DFT results

- Bi2CuPtBa (space group P21/m, monoclinic): r2SCAN+rVV10 states at Fermi level with spin-orbit coupling 0.30 per eV per atom
- IrNb3P6O24 (space group R3, rhombohedral): r2SCAN + SOC r2SCAN gap with the coupling 0.91 eV
- SnInNi2Ba (space group P4/nmm, tetragonal): r²SCAN states at Fermi level with spin-orbit coupling 0.79 per eV per atom
- NiRhSn4 (space group I4/mcm), 119Sn Mössbauer spectrum: r²SCAN isomer shift against CaSnO3 or SnO2 (Sn) 2.03 mm/s, quadrupole splitting (Sn) 0.58 mm/s, field gradient Vzz (Sn) -6.62 ×10²¹ V/m², field gradient's asymmetry (Sn) 0.59
- InPd2Sr (space group R-3m, rhombohedral): r²SCAN mean Bader charge (Sr) 1.40 e, mean Bader charge (Pd) -0.84 e, mean Bader charge (In) 0.27 e
- Y6As2Te3Se (space group C2/m): r2SCAN+rVV10 states at the Fermi level per eV per atom of its element (Y 4d) 0.59, states at the Fermi level per eV per atom of its element (As 4s) 0.005, states at the Fermi level per eV per atom of its element (As 4p) 0.062, states at the Fermi level per eV per atom of its element (Te 5s) 0.005, states at the Fermi level per eV per atom of its element (Te 5p) 0.076, states at the Fermi level per eV per atom of its element (Se 4p) 0.040
- Au6Sr2GeSi (space group Pmmn, orthorhombic): r²SCAN states at Fermi level with spin-orbit coupling 0.37 per eV per atom
- AlLiOS (space group Pmc21, orthorhombic): r²SCAN distance to the next valence band 0.00 eV
- Sn7Sc3 (space group Cmmm, orthorhombic): r²SCAN interband ε2 (0.5 eV) 97, interband ε2 (0.75 eV) 69, interband ε2 (1 eV) 59, interband ε2 (1.25 eV) 50, interband ε2 (1.5 eV) 42, interband ε2 (2 eV) 28
- V4FeRh4 (space group I4/mmm): r²SCAN shear modulus 65.1 GPa, Young's modulus 178 GPa, Poisson ratio 0.37, density 9.26 g/cm³, hydrostatic bulk modulus 224 GPa, universal anisotropy index 1.8
- InNb4SiC2 (space group P-6m2, hexagonal): r²SCAN interband ε2 (3 eV) 19, interband ε2 (5 eV) 13
- Ga2CuHf (space group P4/mmm, tetragonal): r²SCAN states at the Fermi level 0.29 per eV per atom